| formula | space group | case | functional | calculated largest energy gap near the Fermi level [eV] | calculated HOMO-LUMO energy gap ΔE_HL [eV] |
|---|---|---|---|---|---|
| Ag1 Cs1 Rb1 Sb1 | P2₁/m | neutral Ag vacancy (VAg), 32-atom supercell | HSE06 | 1.297 | 0.000 |